Computed values

We ran MACE-MPA-0 (machine-learned potential) on tetragonal MnNi5Fe2 in I4/mmm, tetragonal (-1% biaxial strain in the (001) plane) and found that its volume is 11 Å³ per atom. When triclinic KAuS2O8 in P-1, triclinic is calculated with MACE-MPA-0 (machine-learned potential), the bulk modulus is 14 GPa. We ran PET-MAD-S 1.6 (machine-learned potential) on orthorhombic Ga6AsSb5 in C222, orthorhombic and found that its energy of formation is -0.3 eV per atom. When CrFeIr2 in Pmmm (+2% biaxial strain in the (001) plane) is calculated with r²SCAN, the net moment is 1.5 μB per atom. We ran HSE06 on hexagonal Pd2Ga3 in P63/mmc, hexagonal and found that its density of states within about 0.2 eV of the Fermi level is 0.298 states/eV per atom, its elastic constant C11 is 107.4 GPa, its elastic constant C12 is 111.5 GPa, its elastic constant C13 is 85.08 GPa, its elastic constant C33 is 177.0 GPa and its elastic constant C44 is 71.01 GPa. We ran PBEsol on monoclinic Ti4Ni4GeSi3 in Pm, monoclinic and found that its energy of formation is -0.9 eV per atom. When trigonal Fr3HBr2 in P-3m1, trigonal (on the lattice of Fr3HCl2) is calculated with HSE06, the bulk modulus is 14 GPa. We ran rev-vdW-DF2 on CdI2-type hafnium diselenide (+4.5% uniaxial strain along [1-100]) and found that its volume is 26 Å³ per atom. When BaAl2ZrO6 in P21/c is calculated with r²SCAN, the energy of formation is -3.4 eV per atom. We ran HSE06 on hexagonal Re2GaC in P-6m2, hexagonal and found that its theoretical band gap is 0.0 eV. When tetragonal SrFe2Se4 in I4/m, tetragonal (+2.4% biaxial strain in the (001) plane, other dimensions held) is calculated with PBEsol+DMFT, the theoretical band gap is 0.0 eV. When triclinic C20H46N2O2Zn2 in P-1, triclinic is calculated with SevenNet-l3i5+D3(BJ) (machine-learned potential), the energy of formation is -0.2 eV per atom. We ran HSE06 on trigonal cadmium hexafluorozirconate in P-31c, trigonal (-1.5% biaxial strain in the (0001) plane, other dimensions held) and found that its mean distance to the nearest neighbour is 2.041 Å, its shortest distance from Cd to its first shell of neighbours is 2.240 Å and its longest distance from Cd to its first shell of neighbours is 2.240 Å. When MoP2 in Cmc21 (+1.5% uniaxial strain along [100], other dimensions held) is calculated with r²SCAN+D3(BJ), the density of states within about 0.2 eV of the Fermi level is 0.166 states/eV per atom, the energy relative to the unstrained cell is 3.346 meV/atom and the uniaxial stress, positive in tension is 4.792 GPa. We ran r²SCANh on triclinic CuFeCl3I in P1, triclinic (remark: not the ground state) and found that its net moment is 0.8 μB per atom. When monoclinic PS in C2/m, monoclinic is calculated with rVV10, the mean distance from the P site to its 3 nearest neighbours is 2.218 Å. When orthorhombic TiCo6Si5 in Cmmm, orthorhombic (at 6 GPa) is calculated with HISS, the theoretical band gap is 0.0 eV. When trigonal CsGeSbI6 in P312, trigonal is calculated with r²SCAN, the density is 3.966 g/cm³, the mean distance to the nearest neighbour is 3.111 Å, the lattice constant a is 7.714 Å, the lattice constant c is 8.845 Å and the mean distance from the I site to its 2 nearest neighbours is 3.026 Å. When monoclinic strontium pyrovanadate in C2/m, monoclinic is calculated with HSE06, the energy of formation is -2.9 eV per atom. We ran PBEsol+DMFT on hexagonal CoNiAs in P-62m, hexagonal and found that its largest lasting moment of a d shell in the paramagnet is 0.276 μB, its largest instantaneous moment of a d shell is 1.433 μB and its mass enhancement of the quasiparticles is 1.543. When rhombohedral MnCoF6 in R-3, rhombohedral is calculated with PBEsol+DMFT (remark: not the ground state), the largest lasting moment of a d shell in the paramagnet is 2.963 μB and the largest instantaneous moment of a d shell is 3.076 μB. We ran PET-OMAD-S (machine-learned potential) on tetragonal W2Fe6SiGe3 in I4mm, tetragonal (+2.4% biaxial strain in the (001) plane, other dimensions held) and found that its energy relative to the unstrained cell is 21.96 meV/atom and its mean in-plane stress, positive in tension is 11.88 GPa. When 2H-vanadium disulfide (+2.4% shear strain between [1-100] and [0001]) is calculated with r²SCAN+rVV10, the density of states within about 0.2 eV of the Fermi level is 0.178 states/eV per atom, the spin polarisation near the Fermi level is -47.90 % and the largest spin moment on one atom is 0.984 μB. When MnCo2Pt9 in P4/mmm is calculated with AM05 (remark: doubtful: it includes the strain energy of another functional's geometry), the energy of formation is -0.1 eV per atom. We ran HSE06+D3 on CFN in Imm2 (remark: doubtful) and found that its volume is 17 Å³ per atom. We ran PBEsol on tetragonal NbMoCr2N2 in P4mm, tetragonal (-1.5% biaxial strain in the (001) plane) and found that its density of states within about 0.2 eV of the Fermi level is 0.399 states/eV per atom, its energy relative to the unstrained cell is 12.63 meV/atom and its mean in-plane stress, positive in tension is -12.67 GPa. We ran r²SCAN on tetragonal Sc2ZnSb4 in P-4m2, tetragonal (+1.6% biaxial strain in the (001) plane, other dimensions held) (remark: doubtful: the k-mesh, or the interpolation on it, may be too coarse) and found that its density of states within about 0.2 eV of the Fermi level is 0.332 states/eV per atom. We ran r²SCAN on hexagonal MnAl6Pb2 in P-62m, hexagonal and found that its volume is 20 Å³ per atom. We ran PBEsol on a two-dimensional crystal of Pb2SSe (+0.8% biaxial strain in its plane) (remark: doubtful) and found that its ionization potential is 4.4 eV. We ran WC on Ag2MgCl2Br2 in Cmmm and found that its theoretical smallest direct gap is 0.949 eV. When monoclinic TlZn2I5 in C2, monoclinic (on the lattice of CsZn2I5) is calculated with r²SCAN (remark: doubtful), the mean electron mass is 0.80 electron masses. When W3C in Pnma (on the lattice of Cr3C) is calculated with r²SCAN, the mean distance to the nearest neighbour is 2.026 Å and the mean distance from the W site to its 2 nearest neighbours is 2.037 Å.